Formula  Case  Method  Remark  r‡(Ru–N) for the reacting atoms [angstrom]  r‡(Ru–C) for the reacting atoms [angstrom]
pristine TiN(100)  reaction [C4H4N]* + Ru(tmm)(CO)3 → [C4H4N]Ru(tmm)(CO)2* + CO (Ru(tmm)(CO)3 = tricarbonyl(trimethylenemethane)ruthenium) at a full inhibitor layer of pyrrole (bound by pyrrole → C4H4N* + ½ H2; 3.9 per nm²), less one molecule per cell,, 1.78 nm² supercell  r2SCAN+rVV10  an unconfirmed saddle  2.75  2.81